Calculated properties

formula, method, off-diagonal fraction κOD/κL at 300 K from phonon Boltzmann transport at the HSE06 level [%], HSE06 Boltzmann-transport lattice thermal conductivity anisotropy (highest/lowest direction) at 300 K, smallest principal value of the HSE06 BTE lattice thermal conductivity tensor at 300 K [W/mK], mean frequency-normalised phonon linewidth at 300 K from HSE06 Boltzmann transport [%], directionally averaged HSE06 κL at 300 K [W/mK]
β-NaFeO2-type magnesium tin nitride, Boltzmann equation in the hybrid HSE06, 0.20, 1.09, 44.91, 0.36, 46.7